Computed values

La2 Li1 Ni1 Sn4 (space group Amm2, No. 38) was studied in PBEsol, where its density of states within about 0.2 eV of the Fermi level equals 0.360 states/eV per atom.
Co2 Ga4 Sc1 (space group R-3m, No. 166) was studied in optB88-vdW, where its density of states within about 0.2 eV of the Fermi level equals 0.595 states/eV per atom.
Within r2SCAN, B8 AlAs (+2% strain along [0001], no Poisson relaxation) is found to have a density of states within about 0.2 eV of the Fermi level of 0.190 states/eV per atom, a mean Fermi velocity of 6.385 10⁵ m/s, an energy relative to the unstrained cell of 3.514 meV/atom and a uniaxial stress, positive in tension of 2.923 GPa.
Within r2SCAN, Pb2 Se1 Te4 Zn3 (space group I4mm, No. 107) is found to have a density of states within about 0.2 eV of the Fermi level of 0.274 states/eV per atom.
Within BEEF-vdW, Cu4 Lu1 (space group I4/m, No. 87) is found to have a density of states within about 0.2 eV of the Fermi level of 0.358 states/eV per atom.
Al1 Co3 Ti2 (space group P4/mmm, No. 123) was studied in TM, where its density of states within about 0.2 eV of the Fermi level equals 0.474 states/eV per atom, its spin polarisation near the Fermi level equals 76.13 % and its largest spin moment on one atom equals 1.090 μB.
Within r2SCAN, Co3 Pd2 V1 (space group C2/m, No. 12) (remark: doubtful) is found to have a density of states within about 0.2 eV of the Fermi level of 0.798 states/eV per atom, a spin polarisation near the Fermi level of -57.48 % and a largest spin moment on one atom of 1.795 μB.
Within AM05, ZrNb2C2 (space group Immm) is found to have a density of states within about 0.2 eV of the Fermi level of 0.314 states/eV per atom.